| Crystal | Theory | Remark | Segregation energy relative to the most stable site in bulk Mo (negative = favourable) [eV] |
|---|---|---|---|
| B diffusion along the Σ13 symmetric tilt grain boundary of bcc Mo with boundary plane (431) and tilt axis [-111] | RPBE | the same calculation in r2SCAN missed its lab check | -2.35 |